hydrogen interstitial (H_i) in a-In-Ga-Zn-O with In:Ga:Zn = 2:1:3, 162-atom supercell, sample 5, E_F at the CBM, referenced to ½H2
functional: HISS
remark: a learned potential made the glass; the activation energy is too high, to judge by measurements
formation plus migration energy for long-range diffusion, from the lowest-energy site, charge state +1: 0.57 eV

hydrogen interstitial (H_i) in amorphous In-Ti oxide with In:Ti = 5:1, 155-atom supercell, sample 3, E_F at the CBM, referenced to ½H2
functional: HSE
remark: a learned potential made the glass; the activation energy is too high, to judge by measurements on In-Ga-Zn oxides
formation plus migration energy for long-range diffusion, from the lowest-energy site, charge state +1: 0.31 eV

hydrogen interstitial (H_i) in a-In-Si-Zn-O with In:Si:Zn = 3:1:2, 145-atom supercell, sample 4, E_F at the CBM, referenced to ½H2
functional: HSE06 (relaxed in HSE06)
remark: a learned potential made the glass; the activation energy is too high, to judge by measurements on In-Ga-Zn oxides
formation plus migration energy for long-range diffusion, from the lowest-energy site, charge state +1: 0.28 eV

hydrogen interstitial (H_i) in a-In-Ga-Zn-O with In:Ga:Zn = 1:4:1, 174-atom supercell, sample 5, E_F at the CBM, referenced to ½H2
functional: HSE06 (relaxed in HSE06)
remark: a learned potential made the glass; the activation energy is too high, to judge by measurements
formation plus migration energy for long-range diffusion, from the lowest-energy site, charge state +1: 0.60 eV

hydrogen interstitial (H_i) in a-In-Ga-Zn-O with In:Ga:Zn = 1:2:1, averaged over samples, Fermi level at E_C, chemical potential from ½H2
functional: HSE06 (relaxed in HSE06)
remark: a learned potential made the glass; the activation energy is too high, to judge by measurements
formation plus migration energy for long-range diffusion, from the lowest-energy site, charge state +1: 0.45 eV